crystal & space group & functional & energy of formation [eV/atom] \\
\hline
monoclinic C6H5N3 & P21/c, no. 14 & r2SCAN meta-GGA & 0.01 \\
rhombohedral Ra2Ru2O7 & R-3m, no. 166 & r2SCAN meta-GGA & -1.59 \\